Computed values

| Compound | Space group | Case | Functional | Remark | Result |
|---|---|---|---|---|---|
| LuScNi2Al4 | C2/m | 2 + 2 superlattice | PBEsol | - | density of states N(E) averaged over approximately EF ± 0.4 eV 0.444 states/eV per atom |
| CuAl4 | C2/m | - | PBEsol | - | density of states N(E) averaged over approximately EF ± 0.4 eV 0.358 states/eV per atom |
| VFeNi2 | P4/mmm | - | PBEsol | doubtful | density of states N(E) averaged over approximately EF ± 0.4 eV 0.831 states/eV per atom; spin polarization near EF -57.53 %; maximum atom-resolved spin moment 1.404 μ_B; MAE (positive for easy axis) -0.002 meV per atom; magnetocrystalline anisotropy energy density (positive for an easy axis) -0.028 MJ/m³; orbital part of the moment on the most strongly magnetic element 0.045 μ_B |
| SrCaPd2Ga | C2 | 1 + 1 superlattice | HSE06 | - | density of states N(E) averaged over approximately EF ± 0.4 eV 0.395 states/eV per atom |